formula & symmetry & case & lab value & functional & remark & γ_surf [J/m^2] \\
\hline
Ti4ZrN5 & Immm & (001) facet, thickness t = 22.7 Å & - & r²SCAN & doubtful: it includes the strain energy of another functional's geometry & 2.88 \\
CoCuAl2 & Pmn21 & (100) surface, 4.1 Å film & - & EAM (force field) & - & 1.31 \\
Al6NiPt3 & P3m1 & (11-20) facet, thickness t = 6.2 Å & - & GGA-PBE & doubtful: it includes the strain energy of another functional's geometry & 1.48 \\
K & Im-3m & (111) surface, 21.4 Å film & K (bcc, Im-3m): mean surface energy = 0.149 J/m² & r²SCAN & doubtful: it includes the strain energy of another functional's geometry & 0.15 \\
ScTlS2 & P63/mmc & (11-20) surface, 5.7 Å film & - & GGA-PBE & - & 0.55 \\
BiScLi2S4 & C2/m & (010) facet, thickness t = 9.5 Å & - & SCAN & doubtful: it includes the strain energy of another functional's geometry & 0.75 \\
NiCoGeSi & Pmm2 & (110) facet, thickness t = 6.7 Å & - & PET-OMat-S (machine-learned potential) & doubtful & 0.94 \\
InBiAsSb & R3m & (11-20) facet, thickness t = 4.1 Å & - & PET-OMat-S (machine-learned potential) & - & 0.16 \\
Ga2AsBi & R3m & (11-20) facet, thickness t = 6.3 Å & - & MACE-MPA-0 (machine-learned potential) & - & 0.32 \\
HfGeO4 & Cmmm & (100) surface, 6.6 Å film & - & MACE-MPA-0+D3(BJ) (machine-learned potential) & - & 0.83 \\
WZrC2 & P-6m2 & (11-20) facet, thickness t = 7.7 Å & - & r2SCAN+SOC & doubtful: it includes the strain energy of another functional's geometry & 3.41 \\
tantalum(III) nitride & P-62m & (10-11) facet, thickness t = 4.9 Å & - & GGA-PBE & doubtful: it includes the strain energy of another functional's geometry & 2.34 \\
ZrHfCN & R3m & (11-20) facet, thickness t = 6.5 Å & - & r²SCAN & doubtful: it includes the strain energy of another functional's geometry & 3.27 \\
Cu2Co & P-3m1 & (0001) facet, thickness t = 12.7 Å & - & GGA-PBE & - & 1.39 \\
GaIn2P3 & I-4m2 & (100) facet, thickness t = 4.0 Å & - & r2SCAN+D3(BJ) & doubtful: it includes the strain energy of another functional's geometry & 0.74 \\
NbTa2C3 & P-3m1 & (10-10) facet, thickness t = 5.4 Å & - & SevenNet-0 (machine-learned potential) & - & 3.17 \\
Heusler InAg2Li & - & (110) facet, thickness t = 7.1 Å & - & GGA-PBE & doubtful: the cell's symmetry or starting geometry may have kept it from a lower structure & 0.72 \\
NiFeB & Ima2 & (010) facet, thickness t = 7.5 Å & - & MACE-MPA-0 (machine-learned potential) & - & 3.04 \\
Na2S & Pnma & (001) surface, 16.6 Å film & - & GGA-PBEsol & - & 0.41 \\
Zn2NbZr & Amm2 & (010) facet, thickness t = 7.9 Å & - & MACE-MPA-0 (machine-learned potential) & - & 1.51 \\
InAlPAs & P3m1 & (11-20) surface, 4.1 Å film & - & PET-OMat-S (machine-learned potential) & - & 0.49 \\
D022 VAl3 & I4/mmm & (100) surface, 3.7 Å film & - & MACE-MPA-0 (machine-learned potential) & - & 1.66 \\
gamma-CuTi-type AgTi & - & (100) facet, thickness t = 5.7 Å & - & r²SCAN & doubtful: it includes the strain energy of another functional's geometry & 1.79 \\
MoW2Si6 & C222 & (001) facet, thickness t = 13.3 Å & - & SevenNet-l3i5 (machine-learned potential) & - & 1.36 \\